compound  symmetry  system  observed  method  remark  result
monoclinic In6GaAlN8  #6  neutral missing nitrogen atom (v_N) (site 8 of 8), supercell of 32 atoms  -  vdW-DF2  -  theoretical width of the largest electronic gap close to EF 0.969 eV; theoretical HOMO-LUMO gap 0.000 eV
cubic silver tetracyanoborate  #215  -  -  HISS  -  theoretical width of the largest electronic gap close to EF 6.949 eV; theoretical HOMO-LUMO gap 6.949 eV
BaSi2  P4332  Sc substituting for Ba, 1 in 8  undoped BaSi2 (orthorhombic BaSi2 type, Pnma): band gap 1.3 eV (300 K, indirect)  HSE06  -  theoretical width of the largest electronic gap close to EF 0.297 eV; theoretical HOMO-LUMO gap 0.000 eV
tetragonal Cu2GaAlSe4  #121  bromine replacing selenium (Br_Se), sublattice concentration 1/16  undoped CuAl0.5Ga0.5Se2 (alloy): band gap 2.21 eV (single crystal, 10 K, from A exciton series, wavelength-modulated reflectivity)  DD-r2SCANH  doubtful  theoretical width of the largest electronic gap close to EF 0.811 eV; M_tot per cell 0.000 Bohr magnetons; largest local spin magnetic moment μ_spin 0.000 Bohr magnetons
cubic Sr2CoNbO6  #225  -  -  HSE06  -  theoretical width of the largest electronic gap close to EF 3.814 eV; theoretical HOMO-LUMO gap 3.814 eV
In5AlP4As2  Pm  Te substituting for P (site 3 of 4), 1 in 16  -  HSE06  -  theoretical width of the largest electronic gap close to EF 1.149 eV; theoretical HOMO-LUMO gap 0.000 eV
Cd2GeSiP4  I-4  -  -  LDA  -  theoretical width of the largest electronic gap close to EF 1.205 eV; theoretical HOMO-LUMO gap 1.205 eV
trigonal Zn8S3Se3Te2  #156  neutral antisite selenium on the tellurium sublattice (Se_Te) (site 1 of 2), supercell of 48 atoms  -  RS-DDH  -  theoretical width of the largest electronic gap close to EF 1.358 eV; theoretical HOMO-LUMO gap 1.358 eV
orthorhombic In3Ga5P7As  #25  aluminum replacing gallium (Al_Ga) (site 4 of 5), sublattice concentration 1/10  -  HSE06  -  theoretical width of the largest electronic gap close to EF 1.823 eV; theoretical HOMO-LUMO gap 1.823 eV
trigonal Al6P3AsSb2  #156  silicon replacing aluminum (Si_Al) (site 4 of 6), sublattice concentration 1/18  -  PBE0  doubtful: the moment doesn't fit the electron count, so bands are partly filled on this k-mesh  theoretical width of the largest electronic gap close to EF 1.104 eV; theoretical HOMO-LUMO gap 0.000 eV; M_tot per cell 0.500 Bohr magnetons; largest local spin magnetic moment μ_spin 0.034 Bohr magnetons
orthorhombic HMnOCl  #36  iron replacing manganese (Fe_Mn), sublattice concentration 1/8  -  DD-RSH-CAM  -  theoretical width of the largest electronic gap close to EF 5.659 eV; theoretical HOMO-LUMO gap 5.659 eV; M_tot per cell 1 Bohr magnetons; largest local spin magnetic moment μ_spin 4.526 Bohr magnetons
Cd5HgSSe5  R3  Al substituting for Cd (site 2 of 3), 1 in 10  -  PBEsol  -  theoretical width of the largest electronic gap close to EF 0.282 eV; theoretical HOMO-LUMO gap 0.000 eV